PBE predicts that TaNbP4 in Cm, No. 8 has a min. optical phonon freq. at Γ (imag. as negative) of 156.8 cm-1. SevenNet-0 (machine-learned potential) gives SnSiO4 in C2221, No. 20 a min. optical phonon freq. at Γ (imag. as negative) of 48.58 cm-1. PBEsol predicts that HfWN2 in P-6m2, No. 187 has a min. optical phonon freq. at Γ (imag. as negative) of 130.4 cm-1. PET-OMat-S (machine-learned potential) gives Na2CoRuO4 in C2/m, No. 12 a min. optical phonon freq. at Γ (imag. as negative) of 143.0 cm-1. vdW-DF-cx predicts that BiSbBr6 in C2, No. 5 has a min. optical phonon freq. at Γ (imag. as negative) of 35.32 cm-1. PET-OMAD-S (machine-learned potential) gives Cs5ClBr4 in I4/m, No. 87 a min. optical phonon freq. at Γ (imag. as negative) of 32.46 cm-1. MACE-MPA-0 (machine-learned potential) predicts that Au3In2Ga4 in P-3m1 has a min. optical phonon freq. at Γ (imag. as negative) of 25.91 cm-1. PET-OMat-S (machine-learned potential) gives Al5P3As2 in Imm2, No. 44 a min. optical phonon freq. at Γ (imag. as negative) of 80.88 cm-1. PBE gives ZrSiC2 in P63mc a min. optical phonon freq. at Γ (imag. as negative) of 20.33 cm-1. PET-OMAD-S (machine-learned potential) gives Al3PAs2 in I-4m2, No. 119 a min. optical phonon freq. at Γ (imag. as negative) of 83.19 cm-1. SevenNet-0 (machine-learned potential) gives In2GaSb3 in P3m1, No. 156 a min. optical phonon freq. at Γ (imag. as negative) of 33.35 cm-1. PET-OMAD-S+D3(BJ) (machine-learned potential) predicts that ZrTiN2Cl2 in P2/m, No. 10 has a min. optical phonon freq. at Γ (imag. as negative) of 97.67 cm-1. PET-OMat-S (machine-learned potential) predicts that Pt2S2SeTe in Cm, No. 8 (remark: doubtful: it relaxed to a cell whose proportions differ from the given one's by over 8%) has a min. optical phonon freq. at Γ (imag. as negative) of 85.66 cm-1. MACE-MPA-0 (machine-learned potential) gives InGaSb2 in Cm, No. 8 a min. optical phonon freq. at Γ (imag. as negative) of 44.66 cm-1. PBEsol predicts that RbPb2AsBr2 in P-6m2, No. 187 has a min. optical phonon freq. at Γ (imag. as negative) of 39.63 cm-1. Stillinger-Weber (force field) gives CdZn2SeTe2 in P3m1, No. 156 a min. optical phonon freq. at Γ (imag. as negative) of 50.48 cm-1. Stillinger-Weber (force field) predicts that Zn2SeTe in P3m1, No. 156 has a min. optical phonon freq. at Γ (imag. as negative) of 76.21 cm-1. PET-OMat-S+D3(BJ) (machine-learned potential) predicts that In4GaP4As in Cm, No. 8 has a min. optical phonon freq. at Γ (imag. as negative) of 47.24 cm-1. PET-MAD-S 1.6 (machine-learned potential) predicts that Ga3AlIn2N6 in P31m, No. 157 has a min. optical phonon freq. at Γ (imag. as negative) of 123.9 cm-1. PBEsol predicts that LiScTe4 in P21/c, No. 14 has a min. optical phonon freq. at Γ (imag. as negative) of 28.61 cm-1. SevenNet-l3i5 (machine-learned potential) gives WMoGeSi3 in Amm2, No. 38 a min. optical phonon freq. at Γ (imag. as negative) of 74.10 cm-1. MACE-MPA-0 (machine-learned potential) predicts that Ce2PAs in R-3m has a min. optical phonon freq. at Γ (imag. as negative) of 110.1 cm-1. PET-MAD-S 1.6 (machine-learned potential) predicts that In4AlP5 in R3m, No. 160 has a min. optical phonon freq. at Γ (imag. as negative) of 40.19 cm-1. Stillinger-Weber (force field) gives CdHg2ZnS4 in Cm a min. optical phonon freq. at Γ (imag. as negative) of 62.27 cm-1. PBEsol gives MoAg in P21/m, No. 11 a min. optical phonon freq. at Γ (imag. as negative) of 97.20 cm-1. PET-OMAD-S (machine-learned potential) gives HfSnS4 in P21, No. 4 a min. optical phonon freq. at Γ (imag. as negative) of 69.86 cm-1. MACE-MPA-0+D3(BJ) (machine-learned potential) predicts that HgSbS3 in P-1, No. 2 has a min. optical phonon freq. at Γ (imag. as negative) of 18.94 cm-1. MACE-MPA-0 (machine-learned potential) predicts that Zr4CoAu in I422, No. 97 has a min. optical phonon freq. at Γ (imag. as negative) of 56.08 cm-1. PET-OMat-S (machine-learned potential) predicts that TiNiGe2 in Pmn21, No. 31 has a min. optical phonon freq. at Γ (imag. as negative) of 61.72 cm-1. PET-OMat-S+D3(BJ) (machine-learned potential) gives BiSbSeTe2 in C2/m, No. 12 a min. optical phonon freq. at Γ (imag. as negative) of 41.93 cm-1. PET-OMAD-S+D3(BJ) (machine-learned potential) predicts that Hf2S3Se in Cm has a min. optical phonon freq. at Γ (imag. as negative) of 61.38 cm-1. SevenNet-0 (machine-learned potential) predicts that In5P3As2 in I-4m2, No. 119 has a min. optical phonon freq. at Γ (imag. as negative) of 42.03 cm-1.